Simulation summary

atomic H adsorbed on Si-terminated CoSi2(111) precovered with 2.7 (Cp) per nm² (in-plane cell area 1.49 nm²) was studied in rev-vdW-DF2 (remark: the search may have missed a lower arrangement of the layer), where its net Bader charge on the adsorbate equals -0.38 e, its work function change on adsorption equals -0.02 eV and its highest harmonic wavenumber of the adsorbate equals 1576 cm-1.
H adsorbed as a single atom on θ-CuAl$_{2}$(001), Al-terminated, precovered with 7.5 I per square nanometre (in-plane cell area 1.46 nm²) was studied in rev-vdW-DF2 (remark: the surface itself rearranges; may include a further rebuilding of the surface), where its net Bader charge on the adsorbate equals -0.84 e, its work function change on adsorption equals 0.06 eV and its highest harmonic wavenumber of the adsorbate equals 1762 cm-1.
Al(C2H5)(acac) adsorbed on Al/Cu-terminated η2-CuAl(001) (axes b < c < a) (acac: acetylacetonate) was studied in rev-vdW-DF2, where its net Bader charge on the adsorbate equals -1.06 e, its work function change on adsorption (one adsorbate per 1.48 nm²) equals -0.25 eV and its highest harmonic wavenumber of the adsorbate equals 3064 cm-1.
SiH$_{3}$SiH$_{2}$ adsorbed on Cl-precovered Rh(211) with 5.6 Cl atoms per nm² (in-plane cell area 1.07 nm²) was studied in rev-vdW-DF2 (remark: a bond is so stretched that an adsorbate may be little more than its pieces; an adsorbed state may be short-lived), where its net Bader charge on the adsorbate equals 0.79 e, its work function change on adsorption equals -0.42 eV and its highest harmonic wavenumber of the adsorbate equals 2170 cm-1.
HCl adsorbed on Si-terminated NbSi2(10-12) precovered with 13.7 F per nm² (1.53 nm² cell) was studied in rev-vdW-DF2 (remark: the surface itself rearranges; may include a further rebuilding of the surface), where its net Bader charge on the adsorbate equals 0.02 e, its work function change on adsorption equals 0.00 eV and its highest harmonic wavenumber of the adsorbate equals 2804 cm-1.
Within rev-vdW-DF2, CH3CHCH2 adsorbed on Si-terminated PtSi(011) (axes b < a < c) precovered with 15.8 Si per nm² (1.58 nm² cell) (remark: the surface itself rearranges; the search may have missed a lower arrangement of the layer) is found to have a net Bader charge on the adsorbate of -1.22 e, a work function change on adsorption of -0.31 eV and a highest harmonic wavenumber of the adsorbate of 3001 cm-1.
C$_{2}$H$_{5}$ adsorbed on I-precovered Ir(111) with 4.8 I atoms per nm² (in-plane cell area 1.03 nm²) was studied in rev-vdW-DF2, where its net Bader charge on the adsorbate equals -0.15 e, its work function change on adsorption equals 0.00 eV and its highest harmonic wavenumber of the adsorbate equals 3019 cm-1.
the DMAS precursor on a clean RuO$_{2}$(110) surface (undissociated, 0.85 molecules/nm²) was studied in r2SCAN+rVV10 (remark: the slab's magnetism is unchecked; the slab's magnetism is probably much exaggerated; at best metastable, as a reacted form is lower in r2SCAN+rVV10), where its net Bader charge on the adsorbate equals 0.29 e, its work function change on adsorption equals -0.95 eV and its magnitude of the adsorbate's Hirshfeld spin moment equals 0.00 μB.
Within rev-vdW-DF2, AlI3 adsorbed on Al-terminated γ-TiAl(110) precovered with 3.7 CH3CH(CH3)O per nm² (in-plane cell area 1.37 nm²) (remark: the surface itself rearranges; the layer rearranges into a higher form than its reference, and a lower one may exist; it may split as it lands; the search may have missed a lower arrangement of the layer) is found to have a net Bader charge on the adsorbate of -1.20 e, a work function change on adsorption of 0.93 eV and a highest harmonic wavenumber of the adsorbate of 294 cm-1.
Within rev-vdW-DF2, H adsorbed on the Al/Rh-terminated (110) surface of RhAl with 8.9 preadsorbed O atoms per nm² (in-plane cell area 1.01 nm²) (remark: the surface itself rearranges; may include a further rebuilding of the surface) is found to have a net Bader charge on the adsorbate of -0.38 e, a work function change on adsorption of -0.06 eV and a highest harmonic wavenumber of the adsorbate of 1202 cm-1.
Within r2SCAN+rVV10, SF6 adsorbed on bare hexagonal La2O3(0001) (coverage 0.83 per nm², intact) (remark: at best metastable, as a reacted form is lower in r2SCAN+rVV10) is found to have a net Bader charge on the adsorbate of -0.04 e and a vacuum level shift on adsorption of -0.13 eV.
SiH3CH3 adsorbed on Si-terminated C54-TiSi2(111) precovered with 4.4 CH3CH(CH3)O per nm² (1.36 nm² cell) was studied in rev-vdW-DF2 (remark: the surface itself rearranges; the layer rearranges into a lower form than its reference; an adsorbed state may be short-lived; the search may have missed a lower arrangement of the layer), where its net Bader charge on the adsorbate equals 0.00 e, its work function change on adsorption equals 0.01 eV and its highest harmonic wavenumber of the adsorbate equals 3031 cm-1.
MoO2(acac)2 adsorbed on Mo(110) precovered with 9.1 CO per nm² (1.75 nm² cell, acac: acetylacetonate) was studied in rev-vdW-DF2, where its net Bader charge on the adsorbate equals -1.07 e, its work function change on adsorption equals -1.82 eV and its highest harmonic wavenumber of the adsorbate equals 3123 cm-1.
Within rev-vdW-DF2, CO-precovered Ru(0001) (5.9 CO per nm²) with adsorbed RuO$_{4}$ (in-plane cell area 1.02 nm²) (remark: an adsorbed state may be short-lived; it may split as it lands) is found to have a net Bader charge on the adsorbate of -2.16 e, a work function change on adsorption of 0.11 eV and a highest harmonic wavenumber of the adsorbate of 640 cm-1.
atomic I adsorbed on Ni/Si-terminated NiSi(111) precovered with 1.3 iPr-amd per nm² (1.54 nm² cell, iPr-amd: N,N'-diisopropylacetamidinate) was studied in rev-vdW-DF2 (remark: the layer rearranges into a higher form than its reference, and a lower one may exist), where its net Bader charge on the adsorbate equals -0.49 e, its work function change on adsorption equals 0.11 eV and its highest harmonic wavenumber of the adsorbate equals 114 cm-1.
WCl$_{5}$ on amorphous Al$_{2}$O$_{3}$ (7.2 F per nm²) (undissociated, 0.90 molecules/nm²) was studied in r2SCAN+rVV10 (remark: partly dissociated, with a bond stretched by over 18%; one small patch, and a learned potential made the glass; the surface is metastable, as it has a lower form; a bond of the surface opens), where its net Bader charge on the adsorbate equals -0.56 e, its vacuum level shift on adsorption equals -0.03 eV and its magnitude of the adsorbate's Hirshfeld spin moment equals 1.00 μB.